{"compound": "trigonal CaCd2P2 (11-20)", "space_group": "P-3m1", "system": "film thickness 8.6 Å", "method": "PBE", "ionization energy [eV]": 4.35}
{"compound": "monoclinic HfSn2S6", "space_group": "C2/m", "system": "two-dimensional (2D) nanosheet, layer count 1", "method": "HSE06@PBE", "ionization energy [eV]": 7.19}
{"compound": "low quartz (SiO2)", "system": "(0001) surface, film thickness 5.5 Å", "method": "HSE03", "ionization energy [eV]": 9.37, "observed": "SiO2 (amorphous): ionisation energy 9.4 eV"}
{"compound": "tetragonal ordered Ge0.5Si0.5O2 (110)", "space_group": "I4_1md", "system": "film thickness 4.3 Å", "method": "PBE", "ionization energy [eV]": 8.60}
{"compound": "monoclinic HfO2 (001)", "system": "film thickness 5.2 Å", "method": "TPSS", "ionization energy [eV]": 7.13}
{"compound": "monoclinic ordered PbSe0.8Te0.2 (110)", "space_group": "C2/m", "system": "film thickness 8.2 Å", "method": "PBE", "ionization energy [eV]": 4.63}
{"compound": "wurtzite GaN (10-10)", "space_group": "P6_3mc", "system": "film thickness 8.4 Å", "method": "PBE+D4", "ionization energy [eV]": 5.63, "observed": "GaN (P63mc): ionisation energy 7.5 eV (p-type; sum of electron affinity and band gap)"}
{"compound": "GeO2", "system": "(001) slab, film thickness ~11 Å", "method": "PBEsol", "ionization energy [eV]": 7.86}
{"compound": "tetragonal ordered In0.25Ga0.25Al0.5N (100)", "space_group": "I-4", "system": "film thickness 6.8 Å", "method": "PBE", "ionization energy [eV]": 4.72}
{"compound": "tetragonal Li3AgCl3Br (100)", "space_group": "I4mm", "system": "film thickness 5.2 Å", "method": "HSE06@PBE", "ionization energy [eV]": 7.51}
{"compound": "CdHgZnTe3", "space_group": "Imm2", "system": "(010) surface, 4.6 Å film", "method": "HSE06@PBE", "ionization energy [eV]": 5.67}
{"compound": "hexagonal CaCuP (11-20)", "space_group": "P6_3/mmc", "system": "film thickness 4.0 Å", "method": "r2SCAN", "ionization energy [eV]": 3.83}